First-principles data

With r²SCAN+rVV10, we obtain for the etch step (*Ge)2(*GeCl)GeCl + H(g) → (*Ge)2GeHCl + *GeCl• (H• breaking the Ge-Ge dimer bond) on Ge(100)-(2×1), with one Cl on each dimer atom (1.28 nm² cell) a length of the new Ge-H bond in the product of 1.53 Å.
Calculations on the etch step (*Ge)2(*SiH)GeH + H(g) → (*Ge)(*SiH)GeH2 + *Ge• (H• breaking the Ge-Ge back bond) on Si0.5Ge0.5(100)-(2×1) with one H per dimer atom (simulation cell with a 1.22 nm² cross-section parallel to the surface) with r²SCAN+rVV10 (remark: one random arrangement of the alloy) yield a length of the new Ge-H bond in the product of 1.55 Å.